{"compound": "the reaction CH3N(CH2)NH* → CH3N(CH)NH* + H* on Pt(111)", "method": "optB88-vdW//rev-vdW-DF2", "remark": "not checked against measurements", "reaction energy E_rxn, non-interacting separate adsorbates [eV]": 0.00}
{"compound": "wurtzite gallium mononitride", "space_group": "P6₃mc", "system": "Ca-on-Ga substitution neighboring a Mn-on-Ga substitution, charge -1, spin 2, about Cs symmetry, nucleus: Ga with 4 N at 1.94 to 1.95 Å, 3.14 Å from the atom with the most spin, mean of 2 alike", "method": "PBEsol on HSE06 geometries", "remark": "the isotropic part lacks core polarization", "Fermi contact term for ⁶⁹Ga [MHz]": 18.4, "dipolar hyperfine coupling T(⁶⁹Ga) (A∥ = A_iso + 2T) [MHz]": 0.94}
{"compound": "crystalline BAs (F-43m) containing 3.12 Be_B impurities per hundred B sites (1.1×10²¹ cm⁻³)", "system": "non-SOC calculation, ordered array of neutral impurities, host at its undoped r2SCAN lattice constants", "method": "TASK on r2SCAN geometries", "remark": "the same calculation in HSE06 missed its lab check", "hole optical mass [m0]": 0.316, "Drude plasma frequency [eV]": 2.23}
{"compound": "sublimation Al2(C6H15OSi)4H2(s) → Al2(C6H15OSi)4H2(g) (C6H15OSi has SMILES CC(C)(C)[Si](C)(C)[O-])", "system": "molecular crystal, space group Pbcn, 4 formula units per primitive cell", "method": "rev-vdW-DF2", "remark": "this method missed its lab check on differences between like compounds; this functional's sublimation energies depend on the pseudopotentials", "electronic sublimation energy (no vibrational corrections) [kJ/mol]": 160.9, "Δ_subH at 298 K (approximated by static Δ_subE − 2RT) [kJ/mol]": 155.9, "energy cost of breaking up the lattice into free molecules without geometry relaxation [kJ/mol]": 171.2, "intramolecular energy change on going from the crystal conformation to the relaxed gas-phase conformation [kJ/mol]": -10.3}
{"compound": "monoclinic hafnium(IV) oxide", "system": "Nb-on-Hf substitution neighboring a Sc-on-Hf substitution, most favourable atomic arrangement for each defect charge", "method": "r2SCAN", "remark": "the supercell may bias an open shell's anisotropy; not checked against measurements", "rate of change of the formation energy with equibiaxial tensile strain in (001), charge -1, Fermi level at the top of the valence band [meV/%]": 4, "slope of defect formation energy vs. tensile strain, uniaxial stress along [100], charge -1, Fermi level at the valence band edge [meV/%]": -36}
{"compound": "amorphous InGaZnO4 of low density (4.75 g/cm³)", "system": "In atom (neighbours O at 2.11, 2.21, 2.23, 2.24 and 2.26 Å; nearest metal Zn at 2.96 Å; 1.99 Å from the defect) at an O vacancy holding one H (charge 0; as H on metal; the missing O was bonded to 3 In; nearest metals In at 1.8 Å, In at 2.0 Å, In at 2.2 Å, Zn at 3.1 Å and Zn at 3.3 Å)", "method": "r2SCAN", "remark": "not checked against measurements; a learned potential made the glass; it may ionize in a larger cell; this method's Ga and In couplings were 30 to 70% too small in two measured radicals; the isotropic part lacks core polarization; this form is never the stable one in HSE06", "Fermi contact term for ¹¹⁵In [MHz]": 1575, "smallest-magnitude principal value of the ¹¹⁵In hyperfine tensor [MHz]": 1526, "¹¹⁵In HFCC (intermediate-magnitude principal component) [MHz]": 1531, "principal value of A(¹¹⁵In) with the largest magnitude [MHz]": 1666}
{"compound": "unsupported (1̄11) nanosheet comprising 5 cationic layers of m-Hf₀.₅Zr₀.₅O₂ (P21/c)", "system": "Hf and Zr planes interleaved one by one, -3% applied biaxial strain, both faces bare", "method": "r2SCAN+rVV10", "remark": "not checked against measurements", "absolute value of the vacuum-level discontinuity across the film [eV]": 0.12}
{"compound": "a-GaZnO (Ga:Zn = 2:1)", "system": "O atom (bonded to 3 Ga and 1 Zn; 2.76 Å from the defect) at interstitial H (charge +1; as a hydroxyl; nearest metals Ga at 2.4 Å, Ga at 2.5 Å, Zn at 2.5 Å, Ga at 2.6 Å and Ga at 3.4 Å)", "method": "HSE06 on r2SCAN geometries", "remark": "such values missed their lab check; a learned potential made the glass; includes a lasting rearrangement of the glass", "¹⁷O quadrupole coupling C_Q (eQV_zz/h) [MHz]": -2.08}
{"compound": "self-supporting (101)-cut sheet of tetragonal anatase (I41/amd) TiO₂ made up of 6 layers of cations", "system": "dopants in the second cation layer: 2 Lu for Ti and 1 O vacancy in a bare 2×1 cell of 39 Å²", "method": "r2SCAN on r2SCAN+rVV10 geometries", "remark": "the same calculation in r2SCAN+rVV10 missed its lab check", "segregation energy of lutetium relative to the middle of the film, negative if favourable [eV per Lu]": 0.012}
{"compound": "Ru", "space_group": "P63/mmc", "system": "randomly placed Rh atoms on Ru sites, 6.2 per 100 lattice sites", "method": "PBEsol", "rms displacement u_rms of atoms from their lattice sites [Å]": 0.01, "largest principal strain against the perfect crystal at equal volume, in any cell, uncertain by up to 2 points [%]": 0.1}
{"compound": "clean TiN(100)", "system": "surface Ti atom (bonded to 5 N, and to N of the adsorbate; 0.1 Å below the adsorbate-free surface's top heavy atom; one of 2 alike) beside the adsorbed product of the step Zr(NEtMe)4 → Zr(NEtMe)3* + NEtMe*, coverage 0.86 × 10¹⁴ cm⁻²", "method": "r2SCAN+rVV10", "remark": "the product may have lower forms", "shortest Ti–N bond length [Å]": 2.05, "largest bond length d(Ti–N) [Å]": 2.20, "surface–adsorbate Ti–N bond length [Å]": 2.34}
{"compound": "cubic yttrium sesquioxide", "space_group": "Ia3̄", "system": "Sb-on-Y substitution, charge -3, spin 1/2, on the Y site with 6 O at a mean 2.28 Å, about C2 symmetry, nucleus: Y with 6 O at 2.18 to 2.37 Å, 3.29 Å from the atom with the most spin, mean of 2 alike", "method": "PBEsol on HSE06 geometries", "remark": "this charge is never the stable one; the isotropic part lacks core polarization", "isotropic part of the ⁸⁹Y hyperfine tensor [MHz]": -6.81, "axial component b of the ⁸⁹Y hyperfine tensor (where A∥ = a + 2b) [MHz]": -0.71}